{"compound": "PbNbAsO6", "space_group": "P312", "method": "r2SCAN", "remark": "doubtful", "CBM effective mass [m_0]": 0.76}